Calculated properties

Task: estimate the r²SCAN result for AlTh2C in P63/mmc.
Answer: density 8.58 g/cm³, energy above competing phases 187 meV/atom, cohesive energy 6.00 eV/atom and states at Fermi level 0.83 per eV per atom

Q: What does r2SCAN+rVV10 give for Bi2InBa2F in P212121?
A: The density is 6.88 g/cm³, the energy above competing phases is -3 meV/atom and the cohesive energy is 3.85 eV/atom.

Q: What does r²SCAN give for Rh2ThSr in Pmmn?
A: The density is 8.80 g/cm³, the cohesive energy is 5.31 eV/atom and the states at Fermi level is 0.372 per eV per atom.

Task: estimate the r2SCAN+rVV10 result for Cd4Rb3CsCl12 in Pm.
Answer: density 3.86 g/cm³, energy above competing phases 5 meV/atom and cohesive energy 3.03 eV/atom